Task: estimate the r²SCAN+rVV10 result for thallium metaphosphate in P2_1, #4.
Answer: computed min. direct gap 4.59 eV

Task: estimate the r²SCAN+rVV10 result for CuRa in R-3m, #166.
Answer: ρ 6.53 g/cc, E_compound − E_competing phases 51 meV/atom, E_coh 2.85 eV per atom and DOS at the Fermi level 0.44 per eV per atom

Q: What does r²SCAN ΔSCF with a full core hole give for the NC–Si–Si–F dimer under +1% strain?
A: The right-atom Si 2p core level shift is 0.93 eV.

Task: estimate the DFT code (PBEsol) result for Al2O3: α-Al2O3 with 1 Al and 1 H added, in charge state +2, structure 91c4f4.
Answer: energy difference ΔE with respect to the starting configuration -2.72 eV

Q: What does r²SCAN give for Pt2IrNi2 in I4mm, #107?
A: The net magnetic moment μ is 0.00 μB per atom.

Q: What does r²SCAN+D4 give for the thorium oxysulfide (001) surface in P4/nmm, #129?
A: The valence band maximum below the vacuum level is 6.66 eV.

Q: What does r²SCAN give for BaRhGe in Pnma?
A: The V/N is 27.4 A^3/atom.

Q: What does GGA-PBEsol give for Si3Ge on GaAs at +1% strain, cation first?
A: The barrier layer strain (absolute value) is 4.05 %.

Q: What does r²SCAN give for RbPaO3 in Pm-3m?
A: The ΔEf is -3.36 eV per atom.

Task: estimate the r²SCAN+rVV10 result for Ce(NH2)N in P21 (no spin).
Answer: computed energy band gap 1.45 eV

Task: estimate the r²SCAN result for pyrochlore bismuth pyrotitanate.
Answer: V/N 12.5 A^3/atom

Q: What does GGA-PBE give for Rh grown at 10 ML/s on Rh(100) held at 700 K?
A: The surface diffusion barrier on terraces is 0.912 eV and the barrier for diffusion down a step is 1.21 eV.

Task: estimate the GGA-PBE result for H–Si–Si(CH2)–H dimers.
Answer: destabilization energy from strain and crowding 1.19 eV per dimer and ionisation potential 4.52 eV

Task: estimate the r²SCAN result for AgSrSF in P4/nmm, #129.
Answer: V/N 18.8 A^3/atom

Task: estimate the r²SCAN result for Ir4Rh6Os in C2/m, #12.
Answer: ρ 17.12 g/cc, E_compound − E_competing phases 15 meV/atom, E_coh 6.30 eV per atom and DOS at the Fermi level 0.94 per eV per atom

Task: estimate the HSE06 configuration-coordinate curves (equal parabolas), with PBE+U band edges corrected to HSE06 result for an impurity atom of carbon in the Al13Ga23N36 lattice.
Answer: barrier to non-radiative hole capture 0.347 eV

Q: What does GGA-PBE give for Au3La2CsGe3 in P-6m2, #187?
A: The net magnetic moment μ is 0.00 μB per atom.

Task: estimate the GGA-PBE result for BeBaSi in P6_3/mmc, #194 (compare: mixture).
Answer: DFT-PBE atomic volume 24.15 A^3/atom and formation energy (DFT-PBE) -0.165 eV per atom

Q: What does PET-MAD, on structures that it relaxed and DFT didn't give for the CoHfP (012) surface in Pnma, #62 (remark: on (012), nearest to Co and Hf)?
A: The ΔE‡(N2* dissociation, MLIP//MLIP) is 1.28 eV and the ETS for N2 dissociation (relaxed and evaluated with an ML potential) is -0.43 eV.

Task: estimate the VASP (PBEsol, Makov-Payne) result for the Ge dopant in Al40Ga8N48 under an applied strain of −1%.
Answer: (+1/−1) charge transition level (CTL) depth 0.156 eV, U_eff -0.207 eV and vertical ionization energy of the defect 1.77 eV

Q: What does r²SCAN+D4 give for germanium monosulfide in P4/nmm, #129?
A: The net magnetic moment μ is 0.00 μB per atom.

Task: estimate the r²SCAN+rVV10 result for 1T'-TaTe2 in C2/m.
Answer: net magnetic moment μ 0.00 μB per atom

Q: What does r²SCAN+rVV10 give for NiSe2 in Fd-3m?
A: The net magnetic moment μ is 0.00 μB per atom.

Task: estimate the HSE06 result for Hf2InSbO8 in C2/m, #12.
Answer: computed energy band gap 4.19 eV